Task: estimate the B3LYP-D4/C-PCM with 12 explicit outer waters result for aqueous [TeF3(OH)2]⁻ (square pyramidal, singlet).
Answer: ⟨d(Te–F)⟩ 2.149 angstrom, d<sub>avg</sub>(Te–OH) 1.965 angstrom, number of hydrogen bonds donated to outer-sphere water molecules 2 and count of accepted hydrogen bonds from outer-sphere water 7